With ωB97M-V without VV10//ωB97X-D3(BJ), we obtain for gaseous AsHBr2 (name: dibromoarsine) (remark: not checked against measurements) an orientationally averaged static electronic polarizability of 11.5 Å³. With ωB97M-V without VV10//ωB97X-D3(BJ), we obtain for gaseous MoCpH(CO)2 (name: dicarbonyl(cyclopentadienyl)hydridomolybdenum) (remark: not checked against measurements; a ground state's spin is unsure) an orientationally averaged static electronic polarizability of 18.6 Å³. With ωB97M-V without VV10//ωB97X-D3(BJ), we obtain for gaseous Sb(CF3) (name: (trifluoromethyl)antimony) (remark: not checked against measurements) an orientationally averaged static electronic polarizability of 8.58 Å³. With ωB97M-V without VV10//ωB97X-D3(BJ), we obtain for gaseous Mo(CO)4(PH3) (name: tetracarbonyl(phosphine)molybdenum) (remark: not checked against measurements) an orientationally averaged static electronic polarizability of 20.7 Å³.